t-Se, neutral vacancy, +3% biaxial (0001) strain, 27-atom supercell, elemental reference states; r2SCAN+D3(BJ)-ATM (remark: doubtful: it includes the strain energy of another functional's geometry); formation energy E_f: 1.47 eV
VNbO5 [Cc], neutral vanadium monovacancy, 28-atom cell, chemical potentials of the pure elements; PBEsol; formation energy E_f: 15.40 eV
PdHfSi [Pnma], (001) face, t_film = 15.0 Å; r²SCAN; mean nearest-neighbor separation: 2.557 Å; geometric slab thickness excluding atomic radii: 13.68 Å; smallest interatomic separation: 2.447 Å
Sn2S2SeTe [P3m1], under +1% of biaxial strain in the (0001) plane (on the ordered crystal's own axes); r2SCAN+rVV10; density of states N(E) averaged over approximately EF ± 0.4 eV: 0.202 states/eV per atom
LiNbO3-type TaLiO3, (11-20) face, t_film = 7.7 Å; PBE; calculated minimum direct band gap: 3.130 eV; vs experimental value: bulk TaLiO3 (R3c): smallest direct gap 4.9 eV (298 K)
TaSnSe2S2 [Pm], sheet, 2 layers; optB88-vdW; density of states N(E) averaged over approximately EF ± 0.2 eV: 0.376 states/eV per atom
Cr2MnS4 [I41/amd], bismuth incorporated on the manganese sublattice, 1 of 4 replaced; LDA; unit-cell parameter a: 6.976 Å; average distance from the dopant site to its 4 nearest neighbors: 2.581 Å; relative change in volume per atom: 5.671 %
Ge3C [P-4m2], (100) face, t_film = 12.7 Å; PBEsol; work function φ: 4.44 eV
HfZrSi2O8 [I-4m2]; PBEsol; unit-cell parameter a: 6.589 Å; unit-cell parameter c: 5.973 Å
Hg3CdMgS5 [Imm2], (100) face, t_film = 4.1 Å; PBEsol; ionization energy: 5.76 eV
zinc-blende CdSe, neutral selenium monovacancy, selenium-rich, 32 atoms/cell; LDA; formation energy E_f: 2.82 eV
Co2FeMn [P4mm], (110) face, t_film = 6.9 Å; PBEsol (remark: doubtful); surface formation energy: 3.07 J/m^2